crystal & space group & case & method & remark & result & measured \\
\hline
monoclinic In$_{3}$AlP$_{3}$Sb & Cm & - & PBEsol & - & shear modulus (Hill average) 30.11 GPa; Young's modulus (Hill average) 77.81 GPa; Poisson's ratio (Hill average) 0.292; Vickers hardness (empirical estimate) 4.547 GPa; longitudinal speed of sound in a polycrystal 4.680 km/s; transverse speed of sound in a polycrystal 2.537 km/s & - \\
cubic Mo$_{6}$RhCu & Pm$\bar{3}$ & - & MACE-MPA-0 (machine-learned potential) & - & shear modulus (Hill average) 84.61 GPa; Young's modulus (Hill average) 230.7 GPa; elastic constant C11 449.1 GPa; elastic constant C12 196.5 GPa; elastic constant C44 64.38 GPa; Poisson's ratio (Hill average) 0.363 & - \\
ScHfIr2 & Cmmm & - & mBEEF & - & volume 17 Å³ per atom & - \\
orthorhombic Hf$_{4}$Nb$_{4}$MgIn & Cmmm & - & PET-OMat-S (machine-learned potential) & - & bulk modulus 103 GPa & - \\
Se & P3121 & +2.25% shear strain between [11-20] and [0001] & LDA & - & computed band gap 0.3 eV & unstrained Se (gray, helical chains, P3121): band gap = 1.84 eV \\
tetragonal RbLiZnSe$_{2}$ & I$\bar{4}$m2 & - & r2SCAN & - & mean electronic relative permittivity 4.611; long-wavelength refractive index (mean over directions) 2.147; birefringence (extraordinary less ordinary index) -0.176 & - \\
ScAlWO6 & P-31c & - & r²SCAN+D3(BJ) & - & hole mass (harmonic mean over directions) 2.043 m_e & - \\
orthorhombic ZnSiAsP & I2$_{1}$2$_{1}$2$_{1}$ & - & r2SCAN & - & static dielectric constant 12 & - \\
rutile vanadium dioxide & - & +1.5% biaxial strain in the (110) plane, other dimensions held & rev-vdW-DF2 & - & density of states within about 0.2 eV of the Fermi level 0.567 states/eV per atom; spin polarisation near the Fermi level 96.00 %; largest spin moment on one atom 1.066 μB & - \\
tetragonal CoPt$_{2}$Pd & P4/mmm & - & EAM (force field) & without LO-TO splitting & highest zone-center phonon frequency 242 cm⁻¹ & - \\
tetragonal LaLu$_{2}$In$_{3}$ & P4/mmm & - & LDA & - & computed band gap 0.0 eV & - \\
CaAuSi3 & I4mm & - & r2SCAN & - & density 5.776 g/cm³; mean distance to the nearest neighbour 2.616 Å; lattice constant a 4.318 Å; lattice constant c 9.906 Å; mean distance from the Au site to its 5 nearest neighbours 2.497 Å & - \\
ferroelectric LiNbO3 & R3c & - & TPSSh & - & computed smallest direct gap 4.646 eV & smallest direct gap = 3.9 eV (single crystal, 298 K, direct transition) \\
tetragonal Sr$_{2}$Au$_{2}$GeSi & P4mm & - & PBEsol & without LO-TO splitting & highest zone-center phonon frequency 229 cm⁻¹ & - \\
orthorhombic TaNb$_{3}$AsBi$_{3}$ & Pmm2 & - & r2SCAN & - & longest distance from Ta to its first shell of neighbours 2.854 Å & - \\
tetragonal Sr$_{2}$AlO$_{3}$H & I4mm & at 12 GPa & r2SCAN & without LO-TO splitting & highest zone-center phonon frequency 1088 cm⁻¹ & - \\
rhombohedral CaB$_{2}$GeO$_{6}$ & R$\bar{3}$ & - & TM & - & formation energy -2.5 eV per atom & - \\
tetragonal Cu$_{2}$CdTiS$_{4}$ & I$\bar{4}$2m & - & PBEsol & - & lowest optical phonon at the zone centre (negative if imaginary) 58.58 cm⁻¹ & - \\
hexagonal Ta$_{2}$NiAl$_{3}$ & P6$_{3}$/mmc & - & PET-OMat-S (machine-learned potential) & - & volume 15 Å³ per atom & - \\
tetragonal In$_{6}$AlAs$_{7}$ & I$\bar{4}$m2 & - & PBEsol & - & formation energy -0.2 eV per atom & - \\
orthorhombic MoSiB$_{4}$ & Immm & - & BEEF-vdW & - & density of states within about 0.2 eV of the Fermi level 0.262 states/eV per atom & - \\
orthorhombic MgZn$_{3}$STe$_{3}$ & Pmm2 & - & GLLB-SC & doubtful & hole mass (harmonic mean over directions) 0.570 m_e & - \\
hexagonal SiGe & P$\bar{6}$m2 & at 6 GPa & M06-SX & - & computed smallest direct gap 1.426 eV & - \\
tetragonal HfZrV$_{2}$Ge$_{2}$ & I4mm & - & PBEsol & - & lowest optical phonon at the zone centre (negative if imaginary) 115.0 cm⁻¹ & - \\
TiRuTe & F-43m & - & PBEsol & - & lowest optical phonon at the zone centre (negative if imaginary) 208.6 cm⁻¹; mean electronic relative permittivity 19.05; mean lattice thermal conductivity at 300 K 20.88 W/(m K); mean lattice thermal conductivity at 300 K with a single isotope of each element 22.26 W/(m K); long-wavelength refractive index (mean over directions) 4.365; birefringence (extraordinary less ordinary index) 0.000 & - \\
tetragonal hafnium germanate & I4$_{1}$/a & +2.4% biaxial strain in the (001) plane & PBEsol & without LO-TO splitting & highest zone-center phonon frequency 731 cm⁻¹ & - \\
rhombohedral V$_{2}$GaC & R$\bar{3}$m & - & PBEsol & - & elastic constant C13 110.8 GPa; elastic constant C33 319.7 GPa; elastic constant C44 72.15 GPa; Drude plasma energy (mean over directions) 4.052 eV; Drude plasma energy (in the basal plane) 4.010 eV; Drude plasma energy (along c) 4.135 eV & - \\
LuZrPSe & R3m & - & r2SCAN & - & density of states within about 0.2 eV of the Fermi level 0.281 states/eV per atom; mean Fermi velocity 3.390 10⁵ m/s; Drude plasma energy (mean over directions) 2.184 eV; Drude plasma energy (in the basal plane) 2.461 eV; Drude plasma energy (along c) 1.482 eV; resistivity times mean free path, ρλ (mean over directions) 45.47 10⁻¹⁶ Ω m² & - \\
cubic PdMgSn & F$\bar{4}$3m & - & PBEsol & - & volume 21 Å³ per atom & - \\
rhombohedral Mg$_{3}$Hg$_{4}$S$_{5}$Se$_{2}$ & R3m & - & r2SCAN & - & density 5.531 g/cm³; mean distance to the nearest neighbour 2.523 Å; lattice constant a 4.178 Å; lattice constant c 71.10 Å; mean distance from the Hg site to its 4 nearest neighbours 2.572 Å & - \\
orthorhombic InBiO$_{4}$ & Cmcm & - & PBEsol & doubtful: the gap is so narrow that the bands may be crossed or inverted & computed band gap 0.1 eV & - \\
orthorhombic Zn$_{5}$S$_{2}$Se$_{3}$ & Imm2 & +1.2% uniaxial strain along [010] & r2SCAN & - & lattice constant a 3.928 Å; lattice constant b 19.88 Å; lattice constant c 5.511 Å; density 4.846 g/cm³; mean distance to the nearest neighbour 2.375 Å; shortest distance from S to its first shell of neighbours 2.340 Å & - \\